Relaxed structures from a DFT study of Au on C's site in C (Fd-3m)

They can include metastable forms, forms that only their symmetry keeps from distorting, and reference structures, such as a clean host or a free molecule. Many lattices were held, and may come from another functional. Learned potentials proposed many of the starting structures, and made any amorphous part.

A supercell with the defect (1 Au and 215 C atoms, charge -1), relaxed in HSE06:
216
Lattice="0 0 10.6793 0 -10.6793 0 10.6793 0 0" pbc="T T T"
C 4.244 -6.914 0.301
C 1.991 -4.66 0.311
C 0.436 -10.242 0.443
C 4.009 -10.242 0.442
C 7.58 -10.249 0.444
C 2.218 -8.48 0.447
C 5.849 -8.519 0.449
C 9.337 -8.464 0.443
C 0.42 -6.682 0.448
C 7.573 -6.678 0.442
C 5.81 -4.888 0.447
C 9.337 -4.891 0.442
C 4.012 -3.09 0.448
C 7.573 -3.106 0.443
C 2.221 -1.327 0.442
C 5.794 -1.327 0.443
C 9.33 -1.321 0.445
C 0.383 -3.052 0.451
C 3.115 -9.358 1.335
C 6.709 -9.379 1.334
C 10.201 -9.378 1.336
C 4.979 -7.649 1.316
C 8.454 -7.57 1.335
Au 3.119 -5.789 1.334
C 6.688 -5.785 1.334
C 10.22 -5.785 1.335
C 8.454 -4 1.335
C 1.252 -3.922 1.32
C 3.115 -2.211 1.335
C 6.708 -2.191 1.336
C 10.201 -2.191 1.334
C 1.33 -0.445 1.335
C 4.9 -0.445 1.335
C 8.455 -0.445 1.335
C 1.251 -7.648 1.352
C 4.978 -3.921 1.352
C 2.221 -10.242 2.228
C 5.794 -10.242 2.227
C 9.33 -10.249 2.225
C 0.382 -8.518 2.22
C 4.012 -8.479 2.221
C 7.572 -8.463 2.227
C 5.809 -6.682 2.221
C 9.336 -6.678 2.228
C 0.419 -4.887 2.223
C 7.572 -4.891 2.228
C 2.218 -3.089 2.223
C 5.848 -3.051 2.22
C 9.336 -3.106 2.227
C 0.436 -1.327 2.227
C 4.009 -1.327 2.228
C 7.579 -1.321 2.225
C 1.987 -6.909 2.364
C 4.239 -4.656 2.364
C 1.319 -9.366 3.12
C 4.896 -9.354 3.117
C 8.452 -9.35 3.12
C 3.081 -7.615 3.131
C 6.684 -7.566 3.116
C 10.212 -7.58 3.121
C 1.282 -5.817 3.132
C 4.945 -5.751 3.13
C 8.454 -5.785 3.119
C 3.147 -3.952 3.132
C 6.697 -3.989 3.12
C 10.224 -4.003 3.118
C 1.333 -2.215 3.118
C 4.91 -2.202 3.12
C 8.456 -2.219 3.12
C 3.115 -0.445 3.119
C 6.68 -0.443 3.119
C 10.229 -0.447 3.12
C 0.439 -10.243 4.012
C 4.006 -10.239 4.012
C 7.564 -10.234 4.008
C 2.22 -8.493 4.034
C 5.784 -8.454 4.002
C 9.335 -8.461 4.012
C 0.405 -6.679 4.035
C 3.996 -6.665 3.988
C 7.569 -6.676 4.012
C 2.233 -4.902 3.989
C 5.823 -4.89 4.034
C 9.339 -4.893 4.013
C 0.445 -3.115 4.003
C 4.009 -3.075 4.035
C 7.573 -3.109 4.012
C 2.223 -1.329 4.013
C 5.791 -1.326 4.012
C 9.345 -1.336 4.008
C 3.111 -9.362 4.911
C 6.674 -9.343 4.895
C 10.232 -9.347 4.899
C 1.327 -7.572 4.905
C 4.89 -7.56 4.884
C 8.453 -7.567 4.901
C 3.114 -5.784 4.886
C 6.692 -5.781 4.911
C 10.216 -5.788 4.912
C 1.339 -4.009 4.885
C 4.902 -3.997 4.905
C 8.456 -4.002 4.901
C 3.118 -2.207 4.912
C 6.677 -2.222 4.899
C 10.235 -2.226 4.896
C 1.332 -0.446 4.901
C 4.897 -0.443 4.901
C 8.454 -0.445 4.897
C 2.224 -10.241 5.794
C 5.785 -10.233 5.785
C 9.343 -10.235 5.786
C 0.442 -8.457 5.791
C 4.003 -8.454 5.783
C 7.563 -8.455 5.785
C 2.224 -6.676 5.784
C 5.785 -6.673 5.783
C 9.338 -6.675 5.794
C 0.445 -4.896 5.784
C 4.006 -4.893 5.784
C 7.571 -4.894 5.794
C 2.226 -3.115 5.784
C 5.788 -3.112 5.791
C 9.346 -3.114 5.785
C 0.444 -1.336 5.785
C 4.005 -1.328 5.794
C 7.566 -1.334 5.786
C 1.333 -9.345 6.678
C 4.896 -9.345 6.67
C 8.454 -9.345 6.674
C 3.115 -7.564 6.674
C 6.675 -7.566 6.67
C 10.234 -7.566 6.679
C 1.336 -5.785 6.675
C 4.894 -5.785 6.674
C 8.455 -5.785 6.675
C 3.115 -4.006 6.675
C 6.675 -4.003 6.678
C 10.234 -4.003 6.671
C 1.333 -2.225 6.671
C 4.896 -2.225 6.679
C 8.454 -2.224 6.675
C 3.115 -0.445 6.674
C 6.675 -0.445 6.674
C 10.234 -0.445 6.675
C 0.444 -10.233 7.564
C 4.005 -10.241 7.554
C 7.566 -10.235 7.563
C 2.226 -8.455 7.566
C 5.788 -8.458 7.557
C 9.346 -8.455 7.564
C 0.445 -6.673 7.566
C 4.006 -6.676 7.565
C 7.572 -6.675 7.554
C 2.224 -4.894 7.566
C 5.785 -4.896 7.566
C 9.339 -4.894 7.556
C 0.442 -3.112 7.559
C 4.004 -3.115 7.566
C 7.563 -3.114 7.564
C 2.225 -1.329 7.555
C 5.786 -1.337 7.564
C 9.344 -1.334 7.563
C 3.119 -9.363 8.437
C 6.677 -9.347 8.45
C 4.903 -7.572 8.443
C 8.456 -7.567 8.448
C 6.693 -5.789 8.437
C 10.217 -5.781 8.439
C 1.328 -3.998 8.446
C 8.453 -4.002 8.448
C 3.111 -2.208 8.439
C 1.332 -0.444 8.449
C 4.898 -0.447 8.448
C 10.235 -9.344 8.454
C 1.339 -7.561 8.464
C 3.115 -5.785 8.463
C 4.891 -4.009 8.464
C 6.674 -2.226 8.454
C 10.232 -2.223 8.451
C 8.455 -0.445 8.452
C 2.224 -10.24 9.337
C 5.791 -10.244 9.337
C 9.345 -10.234 9.341
C 0.445 -8.454 9.347
C 4.01 -8.495 9.313
C 7.574 -8.461 9.337
C 5.825 -6.68 9.313
C 9.34 -6.676 9.337
C 0.407 -4.89 9.316
C 7.57 -4.894 9.337
C 2.221 -3.077 9.316
C 5.785 -3.115 9.347
C 9.336 -3.109 9.338
C 0.439 -1.326 9.338
C 4.006 -1.33 9.337
C 7.564 -1.336 9.341
C 2.234 -6.667 9.361
C 3.997 -4.904 9.361
C 1.333 -9.354 10.232
C 4.911 -9.368 10.228
C 8.457 -9.35 10.229
C 3.149 -7.618 10.216
C 6.698 -7.58 10.228
C 10.225 -7.566 10.232
C 1.285 -5.752 10.22
C 4.948 -5.819 10.216
C 8.455 -5.785 10.23
C 3.083 -3.954 10.22
C 6.684 -4.003 10.232
C 10.213 -3.99 10.23
C 1.32 -2.203 10.229
C 4.897 -2.215 10.232
C 8.453 -2.219 10.23
C 3.115 -0.445 10.23
C 6.681 -0.447 10.229
C 10.229 -0.443 10.23
